| Crystal | Space group | System | Functional | Remark | Result |
|---|---|---|---|---|---|
| CuMnSeTe | R3m | - | PET-OMat-S (machine-learned potential) | not the ground state | shear modulus (Hill average) 24.93 GPa; Young's modulus (Hill average) 66.25 GPa; elastic constant C11 103.4 GPa; elastic constant C12 46.88 GPa; elastic constant C13 46.01 GPa; elastic constant C33 96.48 GPa |
| HfZr2N3 | P-6m2 | - | PET-OMAD-S (machine-learned potential) | - | shear modulus (Hill average) 147.6 GPa; Young's modulus (Hill average) 365.3 GPa; elastic constant C11 437.2 GPa; elastic constant C12 147.3 GPa; elastic constant C13 116.1 GPa; elastic constant C33 454.7 GPa |
| Li2NbTaO6 | R-3 | - | SevenNet-l3i5 (machine-learned potential) | - | shear modulus (Hill average) 85.07 GPa; Young's modulus (Hill average) 211.6 GPa; elastic constant C11 244.7 GPa; elastic constant C12 58.94 GPa; elastic constant C13 97.70 GPa; elastic constant C33 244.5 GPa |
| BaCaNb$_{2}$O$_{6}$ | Fm$\bar{3}$m, No. 225 | at the lattice parameters of BaSrNb$_{2}$O$_{6}$ | MACE-MPA-0 (machine-learned potential) | - | shear modulus (Hill average) 64.59 GPa; Young's modulus (Hill average) 170.3 GPa; elastic constant C11 299.7 GPa; elastic constant C12 83.97 GPa; elastic constant C44 45.22 GPa; Poisson's ratio (Hill average) 0.318 |
| Ru$_{2}$Pt$_{2}$GeSi$_{3}$ | Pm, No. 6 | - | SevenNet-0 (machine-learned potential) | - | shear modulus (Hill average) 33.81 GPa; Young's modulus (Hill average) 92.62 GPa; Poisson's ratio (Hill average) 0.370; longitudinal speed of sound in a polycrystal 3.964 km/s; transverse speed of sound in a polycrystal 1.803 km/s; elastic Debye temperature 245.6 K |
| Al$_{4}$NPAs$_{2}$ | Cm, No. 8 | - | GFN1-xTB (tight binding) | - | shear modulus (Hill average) 32.51 GPa; Young's modulus (Hill average) 84.54 GPa; Poisson's ratio (Hill average) 0.300; Vickers hardness (empirical estimate) 4.909 GPa; longitudinal speed of sound in a polycrystal 5.846 km/s; transverse speed of sound in a polycrystal 3.123 km/s |
| ZrVF6 | I4/mmm | - | PBEsol | - | shear modulus (Hill average) 36.77 GPa; Young's modulus (Hill average) 96.77 GPa; Poisson's ratio (Hill average) 0.316 |
| AlB$_{2}$N$_{3}$ | Cmc2$_{1}$, No. 36 | - | PBEsol | - | shear modulus (Hill average) 212.6 GPa; Young's modulus (Hill average) 513.1 GPa; Poisson's ratio (Hill average) 0.207; Vickers hardness (empirical estimate) 32.10 GPa; longitudinal speed of sound in a polycrystal 12.84 km/s |